Calculations on ordered Au2As2.5P0.5 in Cm, #8 with DFT (r2SCAN) yield an energy of mixing from Au2P3 and Au2As3 in the C2/m structure of 33.34 meV/atom.